First-principles data

With RPBE, we obtain for the (114) face of GaPt4Mg3 (space group I4/mmm, #139) an OH adsorption energy (RPBE) of -0.59 eV.
Calculations on Al2GeS (space group I-42d, #122) with r²SCAN+rVV10 yield a magnetic moment per atom of 0.0 Bohr magnetons per atom.
Calculations on the (30-32) face of CdAuSm (space group P-62m, #189) with r²SCAN yield a γ_surf of 1.1 J m-2.
With r²SCAN, we obtain for the (211) face of cubic Laves phase Fe2Hf a workfunction of 3.9 eV.